Crystal	Symmetry	System	Functional	Remark	Result
wurtzite GaN	-	Fe replacing Ga complexed with a N vacancy, charge +2, spin 2, about Cs symmetry, nucleus: N with 3 Ga at 1.92 to 1.96 Å and 1 Fe at 1.93 Å, 1.93 Å from the atom with the most spin	r2SCAN on HSE06 geometries	in a test radical the isotropic part was over 25% off the all-electron value	isotropic ¹⁴N hyperfine coupling a 5.09 MHz; axial ¹⁴N hyperfine coupling b (A∥ = a + 2b) 0.83 MHz
β-Si3N4	P63/m	B on Si's site next to a vacancy of N, charge -1, spin 1/2, on the N site with 3 Si at a mean 1.73 Å, about Cs symmetry, nucleus: N with 3 Si at 1.70 to 1.83 Å, 1.83 Å from the atom with the most spin	PBEsol on HSE06 geometries	this charge is never the stable one	isotropic ¹⁴N hyperfine coupling a 54.1 MHz; axial ¹⁴N hyperfine coupling b (A∥ = a + 2b) 2.85 MHz; quadrupole coupling eQVzz/h of ¹⁴N -2.17 MHz; net spin on the atom (in its Voronoi cell) 0.083 electrons
wurtzite AlN	P63mc, No. 186	Al vacancy complexed with the H interstitial, charge +1, spin 3/2, about Cs symmetry, nucleus: N with 4 Al at 1.89 Å, 2.88 Å from the atom with the most spin, mean of 2 alike	r2SCAN on HSE06 geometries	a state with opposed spins is lower; the ground state is unsure; in a test radical the isotropic part was over 25% off the all-electron value	isotropic ¹⁴N hyperfine coupling a 1.57 MHz; axial ¹⁴N hyperfine coupling b (A∥ = a + 2b) 0.98 MHz
Si2N2O	Cmc21, No. 36	C replacing N complexed with C replacing N, charge +1, spin 1/2, about C1 symmetry, nucleus: N with 3 Si at 1.70 to 1.73 Å, 2.91 Å from the atom with the most spin	HSE06	this charge is never the stable one	isotropic ¹⁴N hyperfine coupling a 0.66 MHz; axial ¹⁴N hyperfine coupling b (A∥ = a + 2b) 1.20 MHz; quadrupole coupling eQVzz/h of ¹⁴N -1.99 MHz; field-gradient asymmetry η 0.12; net spin on the atom (in its Voronoi cell) 0.021 electrons; net s spin on the atom (in its PAW sphere) 0.001 electrons